DFT results

indium tantalum fluoride (InTaF<sub>6</sub>) in Fm-3m, (110) surface, outermost layer 2 F, subsurface InTaF<sub>2</sub>, from the bulk band edges / HSE06 / ionization energy 7.87 eV
(110) Mo<sub>2</sub>Co<sub>2</sub>NaO<sub>10</sub>H<sub>3</sub> surface in C2/m, terminated by Na (out of NaCoH) over O, from the bulk band edges / r2SCAN+U / ionization energy 5.59 eV
Ruddlesden-Popper Ba<sub>2</sub>ZrO<sub>4</sub>(110) slab in I4/mmm, outermost layer a half layer of O, subsurface Ba<sub>2</sub>ZrO<sub>2</sub>, from the bulk band edges / HSE06 / ionization energy 6.11 eV
yttrium copper hafnium sulfide (YCuHfS<sub>4</sub>) in Imma, (001) surface, outermost layer Hf<sub>2</sub>S<sub>4</sub>, subsurface Cu, from the bulk band edges / r²SCAN / ionization energy 5.42 eV
tetragonal trirutile CrTa<sub>2</sub>O<sub>6</sub>(110) slab, outermost layer 3 O, subsurface Cr<sub>2</sub>Ta<sub>4</sub>O<sub>6</sub>, from the bulk band edges / r²SCAN / ionization energy 4.54 eV
beta-LVOP(001) slab, outermost layer a half layer of O, subsurface V, O, P, Li<sub>2</sub>O<sub>4</sub>, P, O, V and 4 O, from the bulk band edges / HSE06 / ionization energy 6.83 eV
YOF in Pnma, (101) surface, ending in Y over F, from the bulk band edges / r²SCAN / ionization energy 6.04 eV
magnesium copper phosphide (MgCuP) in Pnma, (210) surface, outermost layer P, subsurface Mg, from the bulk band edges / HSE06 / ionization energy 4.26 eV
magnesium nickel oxide (Mg<sub>7</sub>NiO<sub>8</sub>) in P4/mmm, (100) surface, outermost layer Mg<sub>4</sub>O<sub>4</sub>, subsurface Mg<sub>3</sub>NiO<sub>4</sub>, from the bulk band edges / HSE06 / ionization energy 5.67 eV
Al2GeS in I-42d, (001) surface, ending in half a plane of Al over GeS, from the bulk band edges / r²SCAN / ionization energy 5.85 eV
magnesium manganese gallium selenide (MgMnGa<sub>4</sub>Se<sub>8</sub>) in P-4, (100) surface, outermost layer Se, subsurface a half layer of Se and MnGa<sub>2</sub>, from the bulk band edges / r2SCAN+rVV10 / ionization energy 6.68 eV
perovskite YGaO3 in Pnma, (110) surface, ending in O over half a plane of O and Y, from the bulk band edges / HSE06 / ionization energy 8.06 eV